{"formula": "the reaction N2O* → NO* + N* on Rh(111) precovered with 2.5 Me-amd per nm²", "case": "1.57 nm² cell, Me-amd: N,N'-dimethylacetamidinate", "xc": "r2SCAN+rVV10//rev-vdW-DF2", "remark": "the same calculation in rev-vdW-DF2 missed its lab check on clean surfaces' barriers; the slab's lower magnetic state isn't used; the clean surface's cell may differ in width", "energy of the transition state less that on the clean surface, both relative to the gas [eV]": -0.24}
{"formula": "the reaction chd* → cyclo[CH2CHCHCHCHCH]* + H* on Ru(0001) precovered with 1.3 dmbd per nm²", "case": "1.59 nm² cell, chd: 1,3-cyclohexadiene, dmbd: 2,3-dimethylbutadiene", "xc": "rev-vdW-DF2", "remark": "this method missed its lab check on clean surfaces' barriers; the clean surface's cell may differ in width", "energy of the transition state less that on the clean surface, both relative to the gas [eV]": 0.33}
{"formula": "CH3CH2I* → CH3CHI* + H* on Mo(110) precovered with 8.9 Cl/nm²", "case": "simulation cell of 1.12 nm² in the surface plane", "xc": "RPBE//rev-vdW-DF2", "remark": "the layer rearranges into a higher form than its reference, and a lower one may exist; the clean surface's value is doubtful; it binds differently on the clean surface", "energy of the transition state less that on the clean surface, both relative to the gas [eV]": 3.09}
{"formula": "BH3* → BH2* + H* on Ir(111) precovered with 21.3 B/nm²", "case": "simulation cell of 1.03 nm² in the surface plane", "xc": "r2SCAN+rVV10//rev-vdW-DF2", "remark": "the same calculation in rev-vdW-DF2 missed its lab check on clean surfaces' barriers; the surface itself rearranges; the layer rearranges into a higher form than its reference, and a lower one may exist; the search may have missed a lower arrangement of the layer; the clean surface's value is doubtful", "energy of the transition state less that on the clean surface, both relative to the gas [eV]": 0.98}
{"formula": "elementary step Co(CH2CHCH2)(CO)3* → Co(CH2CHCH)(CO)3* + H* on CoSi2(111) (Si termination) with CH3 pre-adsorbed at 5.4 per nm²", "case": "simulation cell of 1.49 nm² in the surface plane", "xc": "r2SCAN+rVV10//rev-vdW-DF2", "remark": "the same calculation in rev-vdW-DF2 missed its lab check on clean surfaces' barriers; the surface itself rearranges; it binds differently on the clean surface", "energy of the transition state less that on the clean surface, both relative to the gas [eV]": 0.49}